DFT results

Within r2SCAN, Na2OsZnC6N6 (Fm-3m) is found to have a D_calc of 2.558 g/cm³, a nearest-neighbor distance averaged over all atoms of 1.610 Å, a unit cell dimension a of 10.59 Å and a mean bond length between the Na site and its 24 nearest neighbours of 3.791 Å. MgY3N (Pm-3m) was studied in MACE-MPA-0 (machine-learned potential), where its volume per atom equals 23.2 A^3/atom.